Computed values

DFT-HSE06 gives a (11$\bar{2}$0)-oriented surface of HfSrP$_{2}$ (R3m, #160) (film 9.6 angstroms in thickness) a valence band maximum below the vacuum level of 3.6 eV. DFT-r2SCAN predicts that Al$_{2}$Ga$_{3}$InP$_{6}$ (C2, #5) has a formation enthalpy of -0.6 eV per atom. PET-MAD-S 1.6+D3(BJ) (machine-learned potential) predicts that MgS (P42/mnm) has a bulk modulus of 54 GPa. Measurements on MgS (Fm-3m) find a bulk modulus of 78.9 GPa. DFT-PBEsol gives a neutral Al vacancy defect in AlMo$_{2}$W (Fm$\bar{3}$m, #225) (calculated in a cell of 32 atoms) an electronic DOS in a window of about ±0.4 eV centered on the Fermi energy of 0.869 states/eV per atom. WC predicts that a (101)-oriented surface of AgSr$_{2}$ (I4/mcm, #140) (film 15.8 angstroms in thickness) has a calculated bandgap of 0.0 eV. vdW-DF3-opt1 predicts that a (101)-oriented surface of VTa$_{4}$Ge$_{3}$ (I4/mcm, #140) (film 11.1 angstroms in thickness) (remark: doubtful: it includes the strain energy of another functional's geometry) has a surface energy σ of 2.2 J m-2. rVV10 gives Hf2ZrTiSe8 (P2/m) a formation enthalpy of -1.2 eV per atom. MACE-MPA-0 (machine-learned potential) gives LaBaAsSe (R3m, #160) an arithmetic mean of the Voigt and Reuss shear moduli of 29.75 GPa, a Young's modulus E in the Hill approximation of 74.19 GPa, a C$_{11}$ of 86.89 GPa, a C$_{12}$ of 27.47 GPa, a C$_{13}$ of 33.70 GPa and a C$_{33}$ of 76.44 GPa. MACE-MPA-0 (machine-learned potential) gives a vanadium dopant on a Co site in C15 Co$_{2}$Ta (Fd$\bar{3}$m, #227) (1 out of 16) a substitution energy E$_{sub}$ of -0.1 eV. DFT-PBEsol predicts that Hf4SnGe (P4/mcc) has a formation enthalpy of -0.5 eV per atom. SCAN+rVV10 gives a neutral K interstitial in KLuO2 (P63/mmc) (32-atom cell, from the pure elements) (remark: doubtful: it includes the strain energy of another functional's geometry) an energy of formation of 6.2 eV. r2SCAN+rVV10 gives a neutral Ti-on-Ta antisite defect (next to 12 Co and 4 Ta) in Co$_{8}$Ta$_{3}$Ti (P$\bar{4}$m2, #115) (calculated in a cell of 24 atoms) an electronic DOS in a window of about ±0.4 eV centered on the Fermi energy of 1.121 states/eV per atom, a near-E$_{F}$ spin polarization of 1.07 %, a M$_{tot}$ per cell of 21.39 Bohr magnetons and a maximum spin magnetic moment on a single atom of 1.479 Bohr magnetons.